Simulation summary

1. ordered GeSe0.75Te0.25 (P2_1/m, #11), 2D form, 1-layer slab: rev-vdW-DF2 conduction band minimum below the vacuum level 3.58 eV
2. BaLaCuS3 (P2_1/m, #11), (010)-oriented surface, 8.1 Å thick film: BEEF-vdW (remark: doubtful: the result may have an error that comes from the set-up or the analysis) conduction band minimum below the vacuum level 3.00 eV